Calculated properties

Calculations on MgGeN2 (magnesium germanium nitride) (R3m) (+1.5% biaxial strain in the (0001) plane) with PBEsol yield a bulk modulus K of 125 GPa.

With PBEsol, we obtain for ordered RbI0.5Cl0.5 (P4/mmm) a bulk modulus K of 13 GPa.

Calculations on WMoC (I41md) with PBEsol yield a bulk modulus K of 317 GPa.

Calculations on YSc3Sb4 (Pm-3m) with PET-OMAD-S (machine-learned potential) yield a bulk modulus K of 69 GPa.

Calculations on Ge2Sn (I41/amd) with PET-OMAD-S (machine-learned potential) yield a bulk modulus K of 53 GPa.

With PBEsol, we obtain for Ti2NbAl5 (P4/mmm) a bulk modulus K of 123 GPa.

Calculations on HfTaC2 (P-6m2) with MACE-MPA-0 (machine-learned potential) yield a bulk modulus K of 255 GPa.

With PBEsol, we obtain for NbTiN2 (P4/nmm) a bulk modulus K of 317 GPa.

With PET-OMAD-S (machine-learned potential), we obtain for L12 AuAg3 (Pm-3m) a bulk modulus K of 123 GPa.

With GFN1-xTB (tight binding), we obtain for InAl2PAs2 (I-4m2) a bulk modulus K of 65 GPa.

With PBEsol, we obtain for ordered In0.5Al0.5N (R3m) (-1% biaxial strain in the (0001) plane) a bulk modulus K of 172 GPa.

With PBEsol, we obtain for wurtzite aluminum nitride (P63mc) (-2% biaxial strain in the (0001) plane) a bulk modulus K of 227 GPa. As measured, unstrained AlN (wurtzite, P63mc) has a bulk modulus of 202 GPa.

With PBEsol, we obtain for OsS2 (osmium disulfide) (Pnnm) a bulk modulus K of 192 GPa.

With PBEsol, we obtain for HgGa2 (Fm-3m) a bulk modulus K of 52 GPa.

With PBEsol, we obtain for TaVN2 (Pmm2) a bulk modulus K of 348 GPa.

Calculations on rock-salt lead selenide with PBE yield a bulk modulus K of 47 GPa. As measured, PbSe (Fm-3m) has a bulk modulus of 48.5 GPa.

Calculations on ordered InP0.5Sb0.5 (P-4m2) with PET-OMAD-S (machine-learned potential) yield a bulk modulus K of 51 GPa.

With PBEsol, we obtain for TaO (tantalum monoxide) (Pm-3m) a bulk modulus K of 286 GPa.

Calculations on w-boron nitride (+0.8% biaxial strain in the (11-20) plane) with PBEsol yield a bulk modulus K of 365 GPa. As measured, unstrained BN (wurtzite, P63mc) has a bulk modulus of 390 GPa (angle-dispersive XRD).

Calculations on WSiC2 (P-4m2) with PBEsol yield a bulk modulus K of 223 GPa.

Calculations on In2PN (P-4m2) with PBEsol yield a bulk modulus K of 91 GPa.

Calculations on Al2AsSb (P-4m2) with PBEsol yield a bulk modulus K of 62 GPa.

With PBEsol, we obtain for antifluorite rubidium sulfide (Fm-3m) (at 2 GPa) a bulk modulus K of 26 GPa.

With PBEsol, we obtain for TiSi2C3 (I-4m2) (+2% biaxial strain in the (001) plane) a bulk modulus K of 183 GPa.